First-principles data

Crystal & Space group & System & Functional & Remark & Total (electronic + ionic) dielectric constant & measured \\
\hline
YSc3O8 & Cm & +1.6% biaxial strain in the (010) plane & DFT (PBEsol) & - & 14 & - \\
Ca2SrTi2O7 & I4/mmm & - & r2SCAN+D3(BJ) & - & 173 & - \\
B6Sb5P & P31m & +1.5% shear strain between [11-20] and [0001] & DFT (PBEsol) & doubtful & 12 & - \\
RbO2Cl & Cmcm & +0.5% biaxial strain in the (001) plane & r2SCAN+D4 & - & 5 & - \\
Sr2La2Ag2Se5S & C2/m & - & DFT (PBEsol) & doubtful & 17 & - \\
Zn2GaPN4 & I-4 & - & r2SCAN+D4 & - & 10 & - \\
ScZnAsO & P4/nmm & - & DFT (PBEsol) & doubtful & 50 & - \\
CaSb2HfO6 & R3 & - & DFT (PBEsol) & - & 11 & - \\
BiPO4 & Cmcm & at 2 GPa & r2SCAN meta-GGA & - & 69 & - \\
Li2BaO2 & P-3m1 & - & DFT (PBEsol) & - & 20 & - \\
Na3WO3F3 & R3 & - & r2SCAN meta-GGA & - & 6 & - \\
RbLuTe2 & R-3m & on the lattice of CsLuTe2 & DFT (PBEsol) & - & 14 & - \\
ilmenite MgSnO3 & - & - & r2SCAN+D3(BJ) & - & 10 & MgSnO3 (phase not stated): static permittivity = 33 (ceramic, 293 K, at 1 MHz) \\
InGa2Al2P5 & Cm & - & DFT (PBEsol) & - & 12 & - \\
Cd3Al3Sb2AsSe3 & Cm & - & r2SCAN meta-GGA & doubtful & 11 & - \\
CaMg5P4 & P-3m1 & +2.4% biaxial strain in the (0001) plane, other dimensions held & DFT (PBEsol) & - & 21 & - \\